PBE+D3(BJ) predicts that Mo4Se5Te3 in Pm (-1.5% biaxial strain in the (001) plane, other dimensions held) (remark: doubtful) has a static dielectric constant of 17.